Simulation summary

Crystal  Case  Functional  Remark  Result
clean Ni(111) single-crystal surface  ordered monolayer of the thiol C11H24OS (R-SH → RS* + ½ H2, R = 11-hydroxyundecyl), 4.81 molecules per square nanometre, with 1 in the computational cell  r2SCAN+rVV10 on rev-vdW-DF2 geometries  this kind of calculation missed its lab check; such changes were mostly too negative  work function shift ΔΦ on coating -2.54 eV
clean monoclinic ZrO2(001)  ordered monolayer of C6H6O (R-OH → RO* + H*, R = phenyl, H* on a surface anion), 2.48 molecules per square nanometre, with 2 in the computational cell  r2SCAN+rVV10 on rev-vdW-DF2 geometries  this kind of calculation missed its lab check; such changes were mostly too negative; the surface may rebuild to a lower form  change in work function after coating, taken as the vacuum-level step with band bending neglected -0.50 eV
bare Al(111)  ordered monolayer of the alkyne C12H5F17 (R-C≡CH → RCC* + ½ H2, R = 1H,1H,2H,2H-perfluorodecyl), 2.9 molecules per nm², 1 per cell  optB88-vdW on rev-vdW-DF2 geometries  this kind of calculation missed its lab check; such changes were mostly too negative; noisy by about 0.05 eV; a thicker slab binds a little more weakly  work function shift ΔΦ on coating 0.42 eV
clean rutile SnO2 (110) surface  ordered monolayer of the phosphonic acid C12H27O3P (R-PO(OH)2 → RPO3H* + H*, R = dodecyl, H* on a surface anion), 2.33 molecules per square nanometre, with 1 in the computational cell  optB88-vdW on rev-vdW-DF2 geometries  this kind of calculation missed its lab check; sensitive to the slab's thickness; such changes were mostly too negative; protons moved, so the layer isn't quite the equation's product  change in work function after coating, taken as the vacuum-level step with band bending neglected -1.24 eV
clean Ta(110) single-crystal surface  ordered monolayer of the alkyne C8H6 (R-C≡CH → RCC* + ½ H2, R = phenyl), 4.35 molecules per square nanometre, with 2 in the computational cell  rev-vdW-DF2  this kind of calculation missed its lab check; such changes were mostly too negative  work function shift ΔΦ on coating -0.80 eV
clean Ru(10-10) single-crystal surface  ordered monolayer of the thiol C8H18S (R-SH → RS* + ½ H2, R = octyl), 3.49 molecules per square nanometre, with 2 in the computational cell  rev-vdW-DF2  this kind of calculation missed its lab check; such changes were mostly too negative  work function shift ΔΦ on coating -0.92 eV
clean Rh(111) single-crystal surface  ordered monolayer of the carboxylic acid C7H6O2 (R-COOH → RCOO* + ½ H2, R = phenyl), 3.22 molecules per square nanometre, with 1 in the computational cell  optB88-vdW on rev-vdW-DF2 geometries  this kind of calculation missed its lab check; such changes were mostly too negative; noisy by about 0.05 eV  work function shift ΔΦ on coating -1.54 eV
clean Co(0001) single-crystal surface  ordered monolayer of the phosphonic acid C18H39O3P (R-PO(OH)2 → RPO3* + H2, R = octadecyl), 4.76 molecules per square nanometre, with 1 in the computational cell  BEEF-vdW on rev-vdW-DF2 geometries  this kind of calculation missed its lab check; such changes were mostly too negative  work function shift ΔΦ on coating -1.59 eV
bare (110)-oriented NiAl surface  ordered monolayer of the thiol C11H24OS (R-SH → RS* + ½ H2, R = 11-hydroxyundecyl), 4.33 molecules per square nanometre, with 1 in the computational cell  rev-vdW-DF2  this kind of calculation missed its lab check; such changes were mostly too negative  work function shift ΔΦ on coating -1.11 eV
bare Mo(110)  ordered monolayer of the sulfonic acid C10H5F17O3S (R-SO3H → RSO3* + ½ H2, R = 1H,1H,2H,2H-perfluorodecyl), 2.86 molecules per nm², 1 per cell  BEEF-vdW on rev-vdW-DF2 geometries  this kind of calculation missed its lab check; such changes were mostly too negative  work function shift ΔΦ on coating -1.42 eV
bare WC(0001), ending in W  ordered monolayer of the amine C8H19N (R-NH2 → RNH2*, R = octyl), 3.9 molecules per nm², 2 per cell  optB88-vdW on rev-vdW-DF2 geometries  this kind of calculation missed its lab check; such changes were mostly too negative; noisy by about 0.05 eV  work function shift ΔΦ on coating -2.55 eV
bare (100)-oriented TiC surface  ordered monolayer of the phosphonic acid C12H27O3P (R-PO(OH)2 → RPO3H* + ½ H2, R = dodecyl), 3.06 molecules per square nanometre, with 2 in the computational cell  optB88-vdW on rev-vdW-DF2 geometries  this kind of calculation missed its lab check; such changes were mostly too negative; noisy by about 0.05 eV  work function shift ΔΦ on coating -0.22 eV
bare β-Ga2O3(010)  ordered monolayer of the phosphonic acid C18H39O3P (R-PO(OH)2 → RPO3H* + H*, R = octadecyl, H* on a surface anion), 4.37 molecules per nm², 3 per cell  optB88-vdW on rev-vdW-DF2 geometries  this kind of calculation missed its lab check; such changes were mostly too negative; protons moved, so the layer isn't quite the equation's product  change in work function after coating, taken as the vacuum-level step with band bending neglected -1.12 eV
clean Ir(111) single-crystal surface  ordered monolayer of the thiol C6H6S (R-SH → RS* + ½ H2, R = phenyl), 4.49 molecules per square nanometre, with 2 in the computational cell  optB88-vdW on rev-vdW-DF2 geometries  this kind of calculation missed its lab check; such changes were mostly too negative; noisy by about 0.05 eV  work function shift ΔΦ on coating -2.02 eV
bare GaN(10-10)  ordered monolayer of the alcohol C18H38O (R-OH → RO* + H*, R = octadecyl, H* on a surface anion), 2.43 molecules per nm², 2 per cell  rev-vdW-DF2  this kind of calculation missed its lab check; such changes were mostly too negative  change in work function after coating, taken as the vacuum-level step with band bending neglected -0.27 eV
bare monoclinic HfO2(-111)  ordered monolayer of the carboxylic acid C7H5F9O2 (R-COOH → RCOO* + H*, R = 1H,1H,2H,2H-perfluorohexyl, H* on a surface anion), 2.29 molecules per nm², 1 per cell  r2SCAN+rVV10 on rev-vdW-DF2 geometries  this kind of calculation missed its lab check; such changes were mostly too negative  change in work function after coating, taken as the vacuum-level step with band bending neglected -0.38 eV
clean Pd(111) single-crystal surface  ordered monolayer of the amine C12H27N (R-NH2 → RNH2*, R = dodecyl), 3.81 molecules per square nanometre, with 1 in the computational cell  optB88-vdW on rev-vdW-DF2 geometries  this kind of calculation missed its lab check; r2SCAN+rVV10's magnetism here may be an artefact; such changes were mostly too negative; noisy by about 0.05 eV  work function shift ΔΦ on coating -2.74 eV
H-passivated diamond(111) surface, with every outermost C atom capped by one H  ordered monolayer of the alkene C6H12 (C-H* + R-CH=CH2 → C-CH2CH2R*, R = butyl), 4.56 molecules per square nanometre, with 1 in the computational cell  BEEF-vdW on rev-vdW-DF2 geometries  this kind of calculation missed its lab check; such changes were mostly too negative  change in work function after coating, taken as the vacuum-level step with band bending neglected -0.41 eV
4H-SiC(0001), with one OH on each top Si atom  ordered monolayer of the silanetriol C6H7F9O3Si (O-H* + R-Si(OH)3 → O-Si(OH)2R* + H2O, R = 1H,1H,2H,2H-perfluorohexyl), 3.05 molecules per square nanometre, with 1 in the computational cell  BEEF-vdW on rev-vdW-DF2 geometries  this kind of calculation missed its lab check; on the hexagonally stacked one of this polytype's two terraces; such changes were mostly too negative; the silanes aren't cross-linked; the uncoated slab has two close forms, which differ in work function  change in work function after coating, taken as the vacuum-level step with band bending neglected 0.35 eV
clean Ag(111) single-crystal surface  ordered monolayer of the alcohol C10H5F17O (R-OH → RO* + ½ H2, R = 1H,1H,2H,2H-perfluorodecyl), 2.78 molecules per square nanometre, with 1 in the computational cell  rev-vdW-DF2  this kind of calculation missed its lab check; such changes were mostly too negative  work function shift ΔΦ on coating -0.09 eV
bare wurtzite ZnO(10-10)  ordered monolayer of the phosphonic acid C12H11O3P (R-PO(OH)2 → RPO3H* + H*, R = biphenyl-4-yl, H* on a surface anion), 2.39 molecules per square nanometre, with 2 in the computational cell  r2SCAN+rVV10 on rev-vdW-DF2 geometries  this kind of calculation missed its lab check; such changes were mostly too negative; protons moved, so the layer isn't quite the equation's product  change in work function after coating, taken as the vacuum-level step with band bending neglected -0.01 eV
anatase-type TiO2 with a clean exposed (101) plane  ordered monolayer of the carboxylic acid C13H23F3O2 (R-COOH → RCOO* + H*, R = 12,12,12-trifluorododecyl, H* on a surface anion), 3.45 molecules per square nanometre, with 2 in the computational cell  rev-vdW-DF2  this kind of calculation missed its lab check; such changes were mostly too negative  change in work function after coating, taken as the vacuum-level step with band bending neglected -0.36 eV
bare (100)-oriented TiN surface  ordered monolayer of the alcohol C18H38O (R-OH → RO* + ½ H2, R = octadecyl), 3.74 molecules per square nanometre, with 1 in the computational cell  BEEF-vdW on rev-vdW-DF2 geometries  this kind of calculation missed its lab check; such changes were mostly too negative  work function shift ΔΦ on coating 0.11 eV
alpha-phase Al2O3 with a clean exposed (1-102) plane  ordered monolayer of the carboxylic acid C19H38O2 (R-COOH → RCOO* + H*, R = octadecyl, H* on a surface anion), 4.11 molecules per square nanometre, with 1 in the computational cell  r2SCAN+rVV10 on rev-vdW-DF2 geometries  this kind of calculation missed its lab check; such changes were mostly too negative  change in work function after coating, taken as the vacuum-level step with band bending neglected -1.37 eV